At the r2SCAN meta-GGA level, zinc blende Si0.5Ge0.5(110) (film thickness: 5.9 Å, termination: H) shows a γ (relative to bulk and molecular H2) of 0.226 J m-2.

According to r2SCAN meta-GGA, diamond-cubic germanium(111) (space group No. 227) (film thickness: 19.7 Å, termination: H) (remark: doubtful: it includes the strain energy of another functional's geometry) has a γ (relative to bulk and molecular H2) of 0.315 J m-2.

According to DFT (PBE), 3C-silicon carbide(110) (film thickness: 9.3 Å, termination: H) has a γ (relative to bulk and molecular H2) of -0.081 J m-2.